DFT results

Crystal	Space group	Method	Remark	Result
CaAc2CoO6	P21/c	r2SCAN+U	-	m_e* along b 5.6 m_e; electron mass 8° off the c-axis 31 m_e
Sr2AuIn2	C2/m	r²SCAN	-	bare intraband plasma frequency ħω_p 2.80 eV; lowest bare plasma energy over all polarisations 1.84 eV; energy of the lowest plasmon mode 10.23 eV; LSPR quality factor −ε′/ε″ (λ = 633 nm) 0.16; solar absorptance of an opaque sample 43 %; daylight transmission at 10 nm thickness 33 %
monoclinic RhNiZr2	P2_1/m	r²SCAN	-	EFG tensor eigenvalue V_zz for Ni 2.77 ×10²¹ V/m²; EFG asymmetry parameter η at the Ni site 0.68; absolute value of eQV_zz/h at the nickel nucleus 10.8 MHz; maximum nickel nuclear quadrupole resonance (NQR) frequency 5.82 MHz; EFG tensor eigenvalue V_zz for Rh 7.96 ×10²¹ V/m²; EFG asymmetry parameter η at the Rh site 0.34
orthorhombic ZnPt14Pd	Amm2	r²SCAN	-	computed electronic band gap E_g with SOC included 0.00 eV
orthorhombic Sc2EuSe4	Pnma	HSE06	-	computed bandgap energy 1.48 eV
triclinic C11H14BrNO2	P-1	r2SCAN+rVV10	-	computed bandgap energy 3.78 eV
trigonal TaZrTe4	P-3m1	r2SCAN+rVV10	metallic, and in good metals electrons carry most of the heat	K/μ 1.37; v_l 2.85 km/s; shear-wave speed c_s 1.73 km/s; Debye sound velocity v_D 1.91 km/s; Debye characteristic temperature 186 K; minimum phonon thermal conductivity 0.37 W/m·K
rhombohedral HfMgY2O6	R3	r²SCAN	-	K_0 138 GPa
triclinic C3H10ClN3S	P-1	r2SCAN+rVV10	-	energy above hull (E_hull) 106 meV atom⁻¹; E_coh 3.93 eV per atom; ρ 1.49 g/cm³
hexagonal Al3AuCuNiZr3	P-6	r²SCAN	-	Bader volume averaged over Zr sites 14.7 Å^3; Bader volume averaged over Ni sites 24.5 Å^3; Bader volume averaged over Cu sites 21.9 Å^3; Bader volume averaged over Au sites 29.8 Å^3; Bader volume averaged over Al sites 10.8 Å^3
monoclinic ThSr3Na2S6	C2/m	r2SCAN+rVV10	-	EFG tensor eigenvalue V_zz for Na 0.168 ×10²¹ V/m²; EFG asymmetry parameter η at the Na site 0.26; absolute value of eQV_zz/h at the sodium nucleus 0.422 MHz; maximum sodium nuclear quadrupole resonance (NQR) frequency 0.213 MHz; EFG tensor eigenvalue V_zz for Th -3.18 ×10²¹ V/m²; EFG asymmetry parameter η at the Th site 0.61
tetragonal Sn4As2P	I-42m	r2SCAN+rVV10	-	EFG tensor eigenvalue V_zz for P -3.61 ×10²¹ V/m²; EFG asymmetry parameter η at the P site 0.00